## the gas-phase dissociative electron attachment e⁻ + MoCl2(OMe) → MoCl(OMe) + Cl⁻
CCSD(T)//ωB97X-D3(BJ) results
remark: not checked against measurements
0 K thermochemical threshold energy: 0.67 eV

## ionizing electron–AlF(OH)2 collision producing AlF(OH) + OH⁺ + 2e in the gas phase
PBE0-D3(BJ)//ωB97X-D3(BJ) results
remark: not checked against measurements
0 K thermochemical threshold energy: 18.19 eV

## the gas-phase ion-pair formation e⁻ + Ru(OMe)2 → Ru(OMe)⁺ + OCH3⁻ + e⁻
B2GP-PLYP-D3(BJ)//ωB97X-D3(BJ) results
remark: not checked against measurements
0 K thermochemical threshold energy: 9.22 eV

## dissociative ionization of gaseous VBr3 into VBr2 + Br⁺ + 2 e⁻ by electron impact
r2SCAN-D4//ωB97X-D3(BJ) results
remark: not checked against measurements
0 K thermochemical threshold energy: 14.96 eV

## the gas-phase dissociative electron attachment e⁻ + SbH2Cl → SbHCl⁻ + H
ωB97M-V//ωB97X-D3(BJ) results
remark: not checked against measurements
0 K thermochemical threshold energy: 1.03 eV

## gas-phase ion-pair formation e⁻ + FeCpEt(CO) → FeCp(CO)⁺ + C2H5⁻ + e⁻
r2SCAN-D4//ωB97X-D3(BJ) results
remark: not checked against measurements; a ground state's spin is unsure
0 K thermochemical threshold energy: 9.79 eV

## gas-phase ion-pair formation e⁻ + SnCl2(NCMe) → SnCl(NCMe)⁺ + Cl⁻ + e⁻, NCMe: acetonitrile
ωB97M-V//ωB97X-D3(BJ) results
remark: not checked against measurements
0 K thermochemical threshold energy: 6.39 eV

## gas-phase dissociative electron attachment e⁻ + BF3(NCMe) → BF2(NCMe)⁻ + F, NCMe: acetonitrile
r2SCAN-D4//ωB97X-D3(BJ) results
remark: not checked against measurements
0 K thermochemical threshold energy: 4.74 eV

## gas-phase ion-pair formation e⁻ + Hf(NH2)(NMe2)3 → Hf(NMe2)3⁺ + NH2⁻ + e⁻
PBE0-D3(BJ)//ωB97X-D3(BJ) results
remark: not checked against measurements
0 K thermochemical threshold energy: 9.17 eV

## gas-phase dissociative ionization e⁻ + IrCp(CO)(PF3) → IrCp(CO)⁺ + PF3 + 2 e⁻
B2GP-PLYP-D3(BJ)//ωB97X-D3(BJ) results
remark: not checked against measurements
0 K thermochemical threshold energy: 10.18 eV

## gas-phase EI fragmentation HfI3 + e⁻ → [HfI2]⁺ + I + 2e⁻
ωB97M-V//ωB97X-D3(BJ) results
remark: not checked against measurements; includes a large, rough spin-orbit shift
0 K thermochemical threshold energy: 10.90 eV

## gas-phase EI fragmentation FeCl2(CO)4 + e⁻ → [FeCl(CO)4]⁺ + Cl + 2e⁻
ωB97M-V//ωB97X-D3(BJ) results
remark: not checked against measurements; a ground state's spin is unsure
0 K thermochemical threshold energy: 10.68 eV

## dissociative electron attachment to gas-phase ZnH(OH) forming OH⁻ and ZnH
B2GP-PLYP-D3(BJ)//ωB97X-D3(BJ) results
remark: not checked against measurements
0 K thermochemical threshold energy: 2.62 eV

## gas-phase ion-pair formation e⁻ + Zn(allyl)Cl → Zn(allyl)⁺ + Cl⁻ + e⁻
PBE0-D3(BJ)//ωB97X-D3(BJ) results
remark: not checked against measurements
0 K thermochemical threshold energy: 7.90 eV

## the gas-phase ion-pair formation e⁻ + CHFCl → CHCl⁺ + F⁻ + e⁻
PBE0-D3(BJ)//ωB97X-D3(BJ) results
remark: not checked against measurements
0 K thermochemical threshold energy: 10.82 eV

## the gas-phase dissociative electron attachment e⁻ + Sn(SiH3)3 → Sn(SiH3)2⁻ + SiH3
PBE0-D3(BJ)//ωB97X-D3(BJ) results
remark: not checked against measurements
0 K thermochemical threshold energy: 0.05 eV